According to DFT (r2SCAN), Ni8Ge (#139) has a bulk modulus K of 211 GPa.
At the r2SCAN+rVV10 level, VMoTe4 (P-6m2) shows a bulk modulus K of 37 GPa.
At the r2SCAN+rVV10 level, GaSe2 (#2) shows a bulk modulus K of 24 GPa.
At the DFT (r2SCAN) level, CuAuSb3 (P-6c2) shows a bulk modulus K of 74 GPa.
According to DFT (r2SCAN), Sn2GeAsP2 (Fmm2) has a bulk modulus K of 68 GPa.
At the DFT (r2SCAN) level, Sr3Rh7Zn2 (#166) shows a bulk modulus K of 124 GPa.
At the DFT (r2SCAN) level, HfPd5Sn (#123) shows a bulk modulus K of 158 GPa.
According to DFT (r2SCAN), CaIrGeSi2 (#107) has a bulk modulus K of 112 GPa.
According to DFT (r2SCAN), AgPS (#62) has a bulk modulus K of 60 GPa.
According to DFT (r2SCAN), V2O5 (vanadium pentoxide) (#12) has a bulk modulus K of 64 GPa. Measurements on V2O5 (Pmmn) find a bulk modulus of 50 GPa.
At the DFT (r2SCAN) level, CaZnOS (calcium zinc oxysulfide) (#186) shows a bulk modulus K of 78 GPa.
At the DFT (r2SCAN) level, Sc6Ru5Si (Cmmm) shows a bulk modulus K of 144 GPa.